Computed values

TiNbN₂ [No. 166] was studied in r2SCAN, where its density equals 6.94 g/cm^3, its E_hull (compound itself excluded from the hull) equals 99 meV per atom, its energy of cohesion equals 6.71 eV/atom and its DOS(E_F) equals 0.41 per eV per atom.
Li₇Mg₂Ga₇O₁₆ [No. 10] was studied in PBEsol, where its density equals 4.92 g/cm^3.
Within r2SCAN+rVV10, Bi₅VO₈(AsO₄)₂ [No. 3] is found to have a density of 7.99 g/cm^3, an E_hull (compound itself excluded from the hull) of 32 meV per atom and an energy of cohesion of 4.45 eV/atom.
HfPd₃ [No. 221] was studied in r2SCAN, where its density equals 13.14 g/cm^3, its E_hull (compound itself excluded from the hull) equals 16 meV per atom, its energy of cohesion equals 5.55 eV/atom and its DOS(E_F) equals 0.13 per eV per atom.
Within PBEsol, Ag₂ZrCl₆ [No. 162] is found to have a density of 4.10 g/cm^3.
YTi6Rh3 [P4/nmm] was studied in r2SCAN, where its density equals 6.63 g/cm^3, its E_hull (compound itself excluded from the hull) equals 24 meV per atom, its energy of cohesion equals 5.43 eV/atom and its DOS(E_F) equals 0.72 per eV per atom.
In the lab, Mg(OH)2 (P-3m1) shows a density of 2.4 g/cm³ (293 K) and a cohesive energy of 2005.9 kJ/mol (enthalpy of atomisation at 298 K). brucite (magnesium hydroxide) was studied in r2SCAN+rVV10, where its density equals 2.47 g/cm^3, its E_hull (compound itself excluded from the hull) equals -21 meV per atom and its energy of cohesion equals 4.35 eV/atom.
Within r2SCAN, NaBa2H5 [Cccm] is found to have a density of 3.76 g/cm^3, an E_hull (compound itself excluded from the hull) of 8 meV per atom and an energy of cohesion of 2.65 eV/atom.